Within transition-state theory on r2SCAN+rVV10, the etch step (*N)2(*NH)Si(NH2) + SF4(g) → (*N)2(*NH)SiF + SF3(NH2)(g) (SF4 replacing NH2) on β-Si3N4(0001) with surface densities of 6.0 NH2/nm² and 6.0 NH/nm² (1.50 nm² cell) (remark: this method missed its lab check on barriers) is found to have a log10 of the rate in s⁻¹ at which a free site reacts over the barrier with the gas at 1 Torr, 25 °C of -12.6, a log10 of the rate in s⁻¹ at which a free site reacts over the barrier with the gas at 1 Torr, 250 °C of -7.3, a log10 of the rate in s⁻¹ at which a free site reacts over the barrier with the gas at 1 Torr, 600 °C of -4.3, a log10 of the rate coefficient in s⁻¹ for crossing the activation barrier from the adsorbed state, 25 °C of -11.2, a log10 of the rate coefficient in s⁻¹ for crossing the activation barrier from the adsorbed state, 250 °C of -1.5 and a log10 of the rate coefficient in s⁻¹ for crossing the activation barrier from the adsorbed state, 600 °C of 3.6.
The reaction Ge2H6(g) → GeH3* + GeH3* (dissociative adsorption) at the two atoms of the upper terrace's last dimer (bare Si and bare Si) on otherwise H-covered Si(001)-(2×1) with SB steps (rebonded) (4.73 nm² cell) was studied in transition-state theory on HSE06-D3(BJ)//r2SCAN+rVV10 (remark: r2SCAN+rVV10 missed its lab check on barriers), where its decadic logarithm of the rate per available site in 1/s, from the gas phase over the barrier, at 1 Torr and 400 °C equals 1.0, its decadic logarithm of the rate per available site in 1/s, from the gas phase over the barrier, at 1 Torr and 600 °C equals 1.2, its decadic logarithm of the rate per available site in 1/s, from the gas phase over the barrier, at 1 Torr and 800 °C equals 1.3, its decadic logarithm of the rate per available site in 1/s, from the gas phase over the barrier, at 1 Torr and 1000 °C equals 1.4, its lg(k/s⁻¹), adsorbed state → TS, at 400 °C equals 8.6 and its lg(k/s⁻¹), adsorbed state → TS, at 600 °C equals 9.5.
The reaction SiH2Cl2(g) + H* → SiHCl2* + H2(g) (exchange with a surface group; the two bonds swap partners) at a surface Ge atom on H-covered Ge(110) (1.36 nm² cell) was studied in transition-state theory on ωB97M-V//r2SCAN+rVV10 (remark: not checked against measurements), where its decadic logarithm of the rate per available site in 1/s, from the gas phase over the barrier, at 1 Torr and 300 °C equals -18.2, its decadic logarithm of the rate per available site in 1/s, from the gas phase over the barrier, at 1 Torr and 400 °C equals -15.2, its decadic logarithm of the rate per available site in 1/s, from the gas phase over the barrier, at 1 Torr and 500 °C equals -13.0, its lg(k/s⁻¹), adsorbed state → TS, at 300 °C equals -9.5, its lg(k/s⁻¹), adsorbed state → TS, at 400 °C equals -6.3 and its lg(k/s⁻¹), adsorbed state → TS, at 500 °C equals -3.9.
Within transition-state theory on ωB97M-V//r2SCAN+rVV10, the reaction O-H* + Si(nPr)Cl3 → O-SiCl3* + C3H8 (first ligand exchange) on amorphous SiO2 with 4.1 OH groups per square nanometer (1.45 nm² cell) (remark: r2SCAN+rVV10 missed its lab check on barriers; one patch of a glass that a learned potential made) is found to have a decadic logarithm of the rate per available site in 1/s, from the gas phase over the barrier, at 1 Torr and 100 °C of -19.4, a decadic logarithm of the rate per available site in 1/s, from the gas phase over the barrier, at 1 Torr and 200 °C of -15.5, a decadic logarithm of the rate per available site in 1/s, from the gas phase over the barrier, at 1 Torr and 300 °C of -12.9, a decadic logarithm of the rate per available site in 1/s, from the gas phase over the barrier, at 1 Torr and 400 °C of -11.1, a lg(k/s⁻¹), adsorbed state → TS, at 100 °C of -17.2 and a lg(k/s⁻¹), adsorbed state → TS, at 200 °C of -11.0.
Within transition-state theory on r2SCAN+rVV10, the etch step (*Ge)2(*GeH)SiH + HCl(g) → (*Ge)2SiHCl + *GeH2 (HCl breaking the Si-Ge dimer bond) on Si0.5Ge0.5(100)-(2×1), with one H on each dimer atom (at a site where one Si atom starts bonded to H at 1.49, Ge at 2.38, Ge at 2.39, Ge at 2.44 Å, 1.22 nm² cell) (remark: this method missed its lab check on barriers; one random arrangement of the alloy) is found to have a log10 of the rate in s⁻¹ at which a free site reacts over the barrier with the gas at 1 Torr, 25 °C of -16.4, a log10 of the rate in s⁻¹ at which a free site reacts over the barrier with the gas at 1 Torr, 250 °C of -8.0, a log10 of the rate in s⁻¹ at which a free site reacts over the barrier with the gas at 1 Torr, 600 °C of -3.4 and a log10 of the rate coefficient in s⁻¹ for crossing the activation barrier from the adsorbed state, 25 °C of -10.3.
Within transition-state theory on r2SCAN+rVV10, the reaction Si2H6(g) → Si2H5* + H* (dissociative adsorption) at the two atoms of one dimer (bare Si and bare Si) on clean Si(001)-(2×1) with one Sn atom in the nearest equivalent top-layer site not bonded to the reaction site (2.36 nm² cell) (remark: this method missed its lab check on barriers) is found to have a decadic logarithm of the rate per available site in 1/s, from the gas phase over the barrier, at 1 Torr and 400 °C of 3.8, a decadic logarithm of the rate per available site in 1/s, from the gas phase over the barrier, at 1 Torr and 600 °C of 3.2, a decadic logarithm of the rate per available site in 1/s, from the gas phase over the barrier, at 1 Torr and 800 °C of 2.9, a decadic logarithm of the rate per available site in 1/s, from the gas phase over the barrier, at 1 Torr and 1000 °C of 2.7, a lg(k/s⁻¹), adsorbed state → TS, at 400 °C of 10.1 and a lg(k/s⁻¹), adsorbed state → TS, at 600 °C of 10.4.